rev-vdW-DF2 gives In_Si in TiSi(210) (Si/Ti-terminated, site depth 3.4 Å) (axes b < c < a) a height of In above the clean surface's top atoms of -3.26 Å, a displacement of In from the lattice site of 0.16 Å, a distance from In to the nearest Si of 2.53 Å, a distance from In to the nearest Ti of 2.63 Å, a Bader charge of In of -0.80 e and a largest displacement of a host atom of 0.24 Å.